In4GaAs2N3 (C2/m); LDA (remark: doubtful: it includes the strain energy of another functional's geometry); energy relative to the composition-weighted average of In$_{4}$GaN$_{5}$ and In$_{4}$GaAs$_{5}$ in their I4/m forms 202.5 meV/atom